Calculated properties

monoclinic HfO₂, W–O complex (W_Hf–Oᵢ), charge -1, spin 1/2, about C1 symmetry, nucleus: Hf with 8 O at 2.06 to 2.44 Å, 3.4 Å from the atom with the most spin by DD-PBE0 on HSE06 geometries (remark: hardly checked against measurements for such a metal; the isotropic part lacks core polarization) -> isotropic component of the ¹⁷⁷Hf hyperfine tensor 26.4 MHz, dipolar ¹⁷⁷Hf hyperfine coupling constant T (A∥ = a_iso + 2T) 0.64 MHz